DFT-r2SCAN gives calcium nickel tin germanide (Ca2Ni4SnGe3) (space group P-4m2) a width of hyperbolic range of 0.00 eV and a mean interband ε2 from 800 to 2500 nm of 39. r2SCAN+rVV10 predicts that N2TeS2 (space group C2/m) has a bulk over shear modulus of 1.58, a longitudinal sound speed of 3.15 km/s, a transverse sound speed of 1.85 km/s, a mean sound speed of 2.05 km/s, a Debye temperature of 213 K and a minimum lattice thermal conductivity of 0.46 W/(m K). DFT-r2SCAN predicts that K2(O2)Cl (space group I4/mmm) has a calculated least direct gap of 0.77 eV. DFT-r2SCAN gives La2Ni5Cu5 intermetallic (space group Pmmm) a colour CIELAB (L*) of 81, a colour CIELAB (a*) of 2, a colour CIELAB (b*) of 4 and a colour CIELAB (C*) of 4. DFT-r2SCAN predicts that magnesium hafnium zirconium nitride (Mg2HfZr3N6) (space group C2/m) has an interband ε2 (3 eV) of 3.1 and an interband ε2 (5 eV) of 3.6. DFT-r2SCAN gives NiCu6Ga (space group I4/mmm) a colour CIELAB (L*) of 85, a colour CIELAB (a*) of -1, a colour CIELAB (b*) of 7 and a colour CIELAB (C*) of 7. DFT-HSE06 predicts that iridium indium sulfide (IrIn4S) (space group Imma) has a calculated band gap of 0.00 eV. r2SCAN+U shifted to the HSE06 gap predicts that LiCrGe2O6 (space group C2/c) has a refractive index at long wavelengths of 1.82, an electronic permittivity of 3.31, a refractive index at 589 nm of 1.85, a birefringence at long wavelengths of 0.025, a birefringence at 589 nm of 0.027 and a Abbe number of 42. DFT-r2SCAN predicts that SrRh6SiSb3 (space group P-6m2) has a permittivity at 633 nm (ε1) of 3.7 and a permittivity at 633 nm (ε2) of 20. r2SCAN shifted to the HSE06 gap gives sodium copper gallium fluoride (Na2CuGaF7) (space group C2/c) a refractive index at 589 nm (nearly perpendicular to the ab plane) of 1.40, a refractive index at 589 nm (along b) of 1.40 and a refractive index at 589 nm (at 3° from a) of 1.43. r2SCAN+U predicts that potassium iron molybdenum oxide (KFeMo2O8) (space group C2/c) has an elastic constant (C46) of -6.8 GPa. DFT-r2SCAN gives potassium cerium beryllium hydride (KCeBe2H8) (space group R-3m) an energy of formation of -0.40 eV per atom.